{"formula": "orthorhombic Y6Fe2Ga (010)", "sg": "Immm, no. 71", "xc": "r²SCAN", "work function [eV]": 2.87}
{"formula": "tetragonal Mo4O5 (110)", "sg": "I41/amd, no. 141", "xc": "r²SCAN", "work function [eV]": 4.28}
{"formula": "FeThN2", "sg": "P4/mmm", "case": "(001) surface", "xc": "r²SCAN", "work function [eV]": 1.83}
{"formula": "tetragonal RhIrAl2 (103)", "sg": "P4/mmm, no. 123", "xc": "r²SCAN", "work function [eV]": 4.54}
{"formula": "NaCl-type ThN (100)", "xc": "DFT-LDA", "work function [eV]": 2.33, "experimental value": "ThN (Fm-3m): work function 3.1 eV"}
{"formula": "triclinic Mn2Fe5 (110)", "sg": "P-1, no. 2", "xc": "r²SCAN", "work function [eV]": 4.05}
{"formula": "monoclinic Mn3CoNi2 (010)", "sg": "C2/m, no. 12", "xc": "r²SCAN", "work function [eV]": 4.05}
{"formula": "Mn2CoBe", "sg": "P42/mnm", "case": "(310) surface", "xc": "r²SCAN", "work function [eV]": 4.23}
{"formula": "tetragonal Co3Ni4Pt (112)", "sg": "P4/mmm, no. 123", "xc": "r²SCAN", "work function [eV]": 5.00}
{"formula": "TiCo2As", "sg": "Fm-3m", "case": "(111) surface", "xc": "r²SCAN", "work function [eV]": 4.69}
{"formula": "monoclinic Pd2Pt2In (112)", "sg": "C2/c, no. 15", "xc": "r²SCAN", "work function [eV]": 5.03}
{"formula": "Cr2N", "sg": "P-31m", "case": "(21-31) surface", "xc": "r²SCAN", "work function [eV]": 4.12, "experimental value": "Cr2N (P-31m): work function 3.45 eV (film, 298 K, ion-plasma coating on steel, glow-discharge cleaned, contact potential difference)"}
{"formula": "monoclinic NiTi6N7 (20-3)", "sg": "C2/m, no. 12", "xc": "r²SCAN", "work function [eV]": 3.15}
{"formula": "perovskite CaNbO3 (012)", "xc": "GGA-PBEsol", "work function [eV]": 2.93}
{"formula": "orthorhombic V3PdAu2 (310)", "sg": "Pmmn, no. 59", "xc": "r²SCAN", "work function [eV]": 4.45}
{"formula": "VP", "sg": "I41md", "case": "(110) surface", "xc": "r²SCAN", "work function [eV]": 4.20}